{"formula": "CoCp2 adsorbed on bare Ta(110)", "case": "coverage 0.81 per nm², intact", "xc": "r2SCAN+rVV10", "remark": "this method missed its lab check; partly dissociated, with a bond stretched by over 18%; at best metastable, as a reacted form is lower in r2SCAN+rVV10", "adsorption energy (negative if bound) [eV]": -5.71}
{"formula": "NbSi2", "sg": "P6_222, hexagonal", "case": "Ca dopant on a Nb site", "xc": "r2SCAN meta-GGA", "Bader charge of Ca [e]": 1.11, "magnetic moment of Ca [μB]": 0, "relaxation volume [Å³]": 10.4, "shortest Ca-Si distance [Å]": 2.68, "shortest Ca-Nb distance [Å]": 3.26}
{"formula": "titanium interstitial (Ti_i) in the vicinity of the Si(001)–SiO2 interface (structural model 2)", "case": "1.0 Å into the Si from interface 1, bonded to 3 O + 1 Si at charge +2, bonded to 3 O + 1 Si at charge -1", "xc": "r2SCAN meta-GGA", "remark": "one site in one model; shallow levels aren't counted", "stable charge with the Fermi level at the VBM of Si [e]": 1, "stable charge with the Fermi level at the CBM of Si [e]": -1}
{"formula": "β-Si3N4(0001) surface terminated with 6.0 NH2 and 6.0 NH per nm²", "case": "band of the bend of CH bonded to two C and Hf (mixed with the C-C stretch of CH bonded to two C and Hf; the highest in wavenumber of 5 such; 2 modes per cell) at the reacting site after the step N-H* + HfCp(NMe2)3 → N-Hf(C5H5)(NMe2)2* + HNMe2, in-plane cell area of 1.5 nm²", "xc": "GGA-PBEsol", "remark": "not checked against measurements; the product may have lower forms", "infrared intensity (per cell, field normal to the surface) [km/mol]": 0.5}
{"formula": "single bismuth atom on the (100) face of aluminum", "xc": "GGA-PBEsol", "remark": "the same calculation in r2SCAN+rVV10 missed its lab check on barriers", "hopping diffusion barrier in the easiest direction [eV]": 0.606}
{"formula": "diamond(100)-(2×1), with one H on each dimer atom", "case": "etch step (*C)2(*CH)CH + O(g) → (*C)2(*CH)C• + OH(g) (O• taking H), 1.01 nm² cell", "xc": "ωB97M-V//r2SCAN+rVV10", "remark": "r2SCAN+rVV10 missed its lab check on barriers; a spin crossing wasn't calculated; no saddle was found; other bonds change too; semilocal DFT tends to lower or remove radicals' barriers", "overall barrier (largest rise from any state to a later one, desorption included) [eV]": 0.92}
{"formula": "amorphous InZnO_x (In/Zn = 5/1)", "case": "O atom (neighbours In at 2.05 Å (which has 5 O), In at 2.06 Å (5 O), In at 2.13 Å (6 O)), pristine structure from quench run 3, 1 eV line broadening, absolute energy scale set by the measured peak of ZnO", "xc": "LAK with a full core hole on r2SCAN geometries", "remark": "not checked against measurements; a learned potential made the glass", "peak cross-section of the O K-edge absorption (1st of 3 peaks) [Mb]": 0.91, "peak cross-section of the O K-edge absorption (2nd of 3 peaks) [Mb]": 0.70, "peak cross-section of the O K-edge absorption (3rd of 3 peaks) [Mb]": 0.57}
{"formula": "Si2V", "sg": "P6_222, hexagonal", "case": "one C atom captured by the Si monovacancy", "xc": "RPBE on rescaled r2SCAN geometries", "remark": "not checked against measurements", "log10 of the vacancies per host atom needed to trap half of the C (100 °C)": -24.8, "log10 of the vacancies per host atom needed to trap half of the C (400 °C)": -14.4, "log10 of the vacancies per host atom needed to trap half of the C (800 °C)": -9.7}